Simulation summary

compound	system	functional	remark	lowest principal value of the static dielectric constant κ	intermediate principal static dielectric constant	largest principal static dielectric constant
NaCl-type MgO–BeO superlattice with (110) orientation	2 and 1 cation planes in turn, stress-free, space group P21/m, pseudocubic axes a ≤ b, single domain at 0 K and fixed strain	DFT-PBEsol	not checked against measurements; r2SCAN+rVV10 misses the rise in permittivity seen in real (Be,Mg)O films	7.83	8.64	11.7